[PET-OMAD-S (machine-learned potential)] ZrTa2N (P4/nmm): lowest zone-center optical phonon frequency (negative if imaginary) = 70.97 cm^-1
[PET-OMat-S (machine-learned potential)] Zr3AgAl3Si2 (P-62m): elastic stiffness constant C44 = 65.91 GPa, Poisson's ratio (Voigt–Reuss–Hill average) = 0.367, polycrystalline P-wave velocity = 5.520 km/s, aggregate shear-wave velocity VS = 2.526 km/s, Debye temperature ΘD from the average sound velocity = 326.4 K